According to r2SCAN + SOC, hole carriers in β-Al<sub>2</sub>Ca<sub>3</sub>N<sub>4</sub> has a maximum power factor divided by relaxation time at 300 K of 9.0 ×10¹⁰ W/(m K² s), a maximum power factor divided by relaxation time at 600 K of 20 ×10¹⁰ W/(m K² s) and a maximum power factor divided by relaxation time at 900 K of 30 ×10¹⁰ W/(m K² s).
At the HSE06 + SOC level, holes in TiNb3O6 (space group R-3) shows a Seebeck coefficient S at T = 900 K and doping concentration 1e+18 cm⁻³ of 706 uV/K, a Seebeck coefficient S at T = 900 K and doping concentration 1e+19 cm⁻³ of 557 uV/K, a Seebeck coefficient S at T = 900 K and doping concentration 1e+20 cm⁻³ of 359 uV/K and a Seebeck coefficient S at T = 900 K and doping concentration 1e+21 cm⁻³ of 158 uV/K.